Computed values

Task: estimate the DFT (r2SCAN) result for OsBa3O7 [P4/mbm, No. 127].
Answer: heat of formation -2.23 eV/atom

Task: estimate the G0W0 with spin-orbit coupling result for CaSiTeO6 [P312, No. 149].
Answer: theoretical E_gap 6.61 eV

Task: estimate the r²SCAN+rVV10 result for ZrLiS2 [R-3m, No. 166].
Answer: compression modulus 70 GPa

Task: estimate the DFT (r2SCAN) result for BaZnOSe [P63mc].
Answer: volume per atom 23.0 A^3/atom